Computed values

LAK on r²SCAN geometries run on amorphous-phase InGaZnO₄, Ga atom (neighbours O at 1.85, 1.85 and 1.86 Å; H at 1.63 Å; nearest metal Zn at 3.17 Å; 1.63 Å from the defect) at an O vacancy holding one H (charge +1; as H on metal; the missing O was bonded to 2 Ga and 1 Zn; nearest metals Ga at 1.8 Å, Zn at 2.0 Å, Ga at 2.8 Å, Zn at 3.2 Å and In at 3.3 Å) (remark: such values missed their lab check; a learned potential made the glass) finished: C_Q (e²qQ/h) of ⁷¹Ga = -5.7 MHz, electric field gradient asymmetry parameter = 0.73
r²SCAN run on amorphous Ga2O3, Ga atom (bonded to 4 O; 2.42 Å from the defect) at interstitial H (charge -1; as a hydroxyl; nearest metals Ga at 2.4 Å, Ga at 2.7 Å, Ga at 2.8 Å, Ga at 2.9 Å and Ga at 3.1 Å) (remark: such values missed their lab check; a learned potential made the glass; metals trap two of the electrons, and in HSE06 such forms are almost never as stable as charge +1) finished: C_Q (e²qQ/h) of ⁷¹Ga = -27.0 MHz, electric field gradient asymmetry parameter = 0.87